DFT results

PBE+U predicts that potassium vanadium cobalt oxide (KV4Co3O12) (R-3, no. 148) has a lattice parameter a of 10.48 angstrom and a c-axis length of 6.543 angstrom. PBE+U predicts that a freestanding sheet of CrOBr (ε_biax = -1.5% in plane) has a hole effective mass (harmonic mean over directions) of 0.804 mₑ, a largest on-site spin moment of 2.990 Bohr magnetons, a total energy per atom referenced to zero strain of 5.236 meV/atom and a mean in-plane 2D stress (positive = tensile) of -2.655 N/m. DFT (PBE) gives AgPtCu2Al8 (C222) a heat of formation of -0.3 eV/atom. rigid-ion Morse (force field) gives barium titanium zirconium oxide (Ba3Ti2ZrO9) (Cmmm, no. 65) (under biaxial strain of -0.8% in the (001) plane) an average volume per atom of 13 Å3/atom. r2SCAN meta-GGA gives silver lithium copper sulfide (AgLiCuS2) (I-4m2, no. 119) a theoretical band gap Eg of 0.0 eV. LAK predicts that silver beryllium antimonide (AgBeSb) (P6_3mc, no. 186) has a heat of formation of 0.2 eV/atom. BLYP gives chromium nickel telluride (CrNiTe2) (R3m, no. 160) (remark: doubtful) a heat of formation of 0.0 eV/atom. DFT (PBEsol) gives ordered Ga0.5Al0.5P0.5Sb0.5 (Pmm2, no. 25) a transverse elastic wave velocity in the polycrystal of 2.954 km/s and a Debye temperature from elastic constants of 337.5 K. DFT (PBE) predicts that cubic perovskite CaHfO3 (remark: doubtful) has a hole effective mass (harmonic mean over directions) of 1.306 mₑ. PW91 predicts that Fe3CoB4 (Pm) (-3.6% uniaxial strain along [010]) has a density of states within about 0.2 eV of the Fermi energy of 0.632 states/eV per atom, a spin polarization near the Fermi level of -68.67 % and a largest on-site spin moment of 1.318 Bohr magnetons. CHGNet 0.3.0 (machine-learned potential) gives ordered Sc0.5Ga0.25Al0.25N (P3m1, no. 156) (under biaxial strain of +1.6% in the (0001) plane) an average volume per atom of 13 Å3/atom. r2SCAN meta-GGA gives Zr4Al3 (P6/mmm) (+1.2% biaxial strain in the (0001) plane) an average volume per atom of 20 Å3/atom. SevenNet-l3i5+D3(BJ) (machine-learned potential) predicts that ordered ZrSe1.5S0.5 (Cm, no. 8) has a heat of formation of -1.4 eV/atom. WC gives TaMoS2Se2 (P3m1, no. 156) a density of states within about 0.2 eV of the Fermi energy of 0.437 states/eV per atom. DFT (PBE) predicts that ordered GaP0.4As0.4Sb0.2 (I-4m2, no. 119) has an average volume per atom of 24 Å3/atom. revPBE+U gives Mg2CrO4 (I4/mmm) a density of states within about 0.2 eV of the Fermi energy of 0.608 states/eV per atom, a spin polarization near the Fermi level of 99.49 % and a largest on-site spin moment of 2.194 Bohr magnetons.